Simulation summary

[LDA] SiS2 (space group P2_1/c): theoretical bandgap energy = 2.82 eV
[HSE06] Ta8Ru3Zn (space group P4/mmm), at 8 GPa: electronic density of states near the Fermi level (within about 0.4 eV) = 0.541 states/eV per atom
[WC] α-AgGaO2 (space group R-3m), +0.8% uniaxial strain along [0001] (remark: doubtful): hole effective mass mh* harmonically averaged over directions = 0.690 m0
[PBEsol] AgNi2S4 (space group P2/m), -1.6% biaxial strain parallel to (001): theoretical bandgap energy = 0.00 eV